compound & space group & method & result \\
\hline
Y-Pt-Ga compound YPt2Ga & P63/mmc & r2SCAN meta-GGA & mean atoms-in-molecules (AIM) basin volume for Y 14.2 Å^3; mean atoms-in-molecules (AIM) basin volume for Pt 23.1 Å^3; mean atoms-in-molecules (AIM) basin volume for Ga 14.2 Å^3 \\
Ba8IrF2 & C2/m & r²SCAN+rVV10 & bulk modulus B0 12 GPa \\
Sc5Au2Sb (scandium gold antimonide) & I4/mcm & r2SCAN meta-GGA & elastic constant C11 120 GPa; elastic constant C12 59.5 GPa; elastic constant C13 65.3 GPa; elastic constant C33 107 GPa; elastic constant C44 51.0 GPa; elastic constant C66 25.2 GPa \\
Nb3AlB4 & Pmmm & r2SCAN meta-GGA & imaginary part of the interband dielectric function at 3 eV 17; imaginary part of the interband dielectric function at 5 eV 10 \\